DFT results

Q: What does r²SCAN+U give for Ho2NiB4O10 (space group P21/c)?
A: The site moments without 4f moments (Ni) is 1.67 μB.

Q: What does r²SCAN+rVV10 give for BaBi2 (space group P21/m)?
A: The elastic constant (C46) is 3.1 GPa.

Task: estimate the r²SCAN+U result for KAg2NpBr8 (space group P-1).
Answer: electrons per atom (filled shells, K 3p) 6.0, band centre from the Fermi level (filled shells, K 3p) -13.07 eV, electrons per atom (filled shells, Ag 4d) 9.8, band centre from the Fermi level (filled shells, Ag 4d) -2.87 eV, electrons per atom (filled shells, Np 6d) 2.2 and electrons per atom (filled shells, Np 5f) 3.8

Q: What does HSE06 give for ruthenium tetraoxide (space group C2/c)?
A: The computed least direct gap is 3.62 eV and the computed band gap with spin-orbit coupling is 3.54 eV.

Q: What does r²SCAN shifted to the HSE06 gap give for CuScS2 (space group C2/m)?
A: The refractive index at long wavelengths is 2.86, the electronic permittivity is 8.19, the refractive index at 589 nm is 3.30, the birefringence at long wavelengths is 0.110, the birefringence at 589 nm is 0.233 and the onset of direct absorption at 1 per μm is 2.51 eV.

Task: estimate the r²SCAN+rVV10 shifted to the HSE06 gap result for K2PbS2 (space group P21/c).
Answer: computed onset above band gap 0.50 eV, onset of direct absorption at 10 per μm 3.00 eV, direct absorption at 589 nm 0.047 per μm and efficiency of an ideal solar cell 0.5 μm thick by direct absorption 11.0 %

Q: What does HSE06 give for KC3O5N4H (space group P-1)?
A: The computed least direct gap is 3.84 eV and the computed band gap with spin-orbit coupling is 3.84 eV.

Task: estimate the r²SCAN+rVV10 shifted to the HSE06 gap result for Sr6Ge2NF (space group Fm-3m).
Answer: refractive index at long wavelengths 3.98, electronic permittivity 15.9, refractive index at 589 nm 3.25, onset of direct absorption at 1 per μm 0.38 eV, computed onset above band gap 0.01 eV and onset of direct absorption at 10 per μm 1.05 eV

Q: What does r2SCAN give for Sc3RuPt2 (space group P-3m1)?
A: The electrons per atom (filled shells, Sc 3d) is 1.8, the band centre from the Fermi level (filled shells, Sc 3d) is -2.90 eV, the electrons per atom (filled shells, Ru 4d) is 7.6, the band centre from the Fermi level (filled shells, Ru 4d) is -2.17 eV, the electrons per atom (filled shells, Pt 5d) is 9.0 and the band centre from the Fermi level (filled shells, Pt 5d) is -4.10 eV.

Q: What does r2SCAN give for CuCoS2 (space group P21/m)?
A: The quadrupole coupling size (Co) is 35.2 MHz and the highest NQR line (Co) is 7.55 MHz.

Task: estimate the r²SCAN shifted to the HSE06 gap result for Na4CeTb3S8 (space group R-3m) (remark: 4f levels left out).
Answer: onset of direct absorption at 1 per μm 3.07 eV, computed onset above band gap 0.30 eV, onset of direct absorption at 10 per μm 5.47 eV, direct absorption at 589 nm 0.00 per μm and efficiency of an ideal solar cell 0.5 μm thick by direct absorption 3.3 %

Q: What does r²SCAN+rVV10 give for BaSrMgAsP (space group Cmc21)?
A: The electron mass (along a) is 0.26 m_e, the electron mass (along b) is 0.95 m_e and the electron mass (along c) is 1.0 m_e.